Computed values

We ran DFT-HSE06 on BeHg$_3$S$_4$ (100) (space group No. 121) (11.2-Å-thick slab) and found that its calculated band gap is 1.7 eV. When a slab model of the (0001) surface of Ru$_2$Co$_5$ (approx. thickness: 14 Å, orientation: {111} (parent cubic basis), substitution: Cu for outermost Ru) is calculated with PBEsol+DMFT, the calculated band gap is 0.0 eV. When PtAu (100) (space group No. 65) (9.7-Å-thick slab) is calculated with EAM (force field), the surface energy is 1.6 J/m². We ran DFT-r2SCAN on a neutral vacant iron site in MgFe$_2$ (space group No. 227) (supercell of 24 atoms, under magnesium-rich conditions) and found that its formation energy is 1.6 eV. When LaZn$_4$ (100) (space group No. 63) (12.5-Å-thick slab) is calculated with DFT-r2SCAN, the surface energy is 1.1 J/m². When ZnAs4 (space group P21/c) is calculated with BEEF-vdW (remark: doubtful: this method may have relaxed the cell to another structure than the given one), the density of states within about 0.4 eV of the Fermi level is 0.088 states/eV per atom. When AgRhF$_4$ (space group No. 15) is calculated with DFT-r2SCAN, the lattice constant a is 7.346 Å, the lattice constant b is 11.15 Å and the lattice constant c is 5.333 Å. We ran DFT-HSE06 on Cu4Si2Se5S (space group Cm) and found that its hole mass (harmonic mean over directions) is 0.647 m_e and its energy of mixing from Cu2SiS3 and Cu2SiSe3 in the Cmc21 structure is 8.721 meV/atom.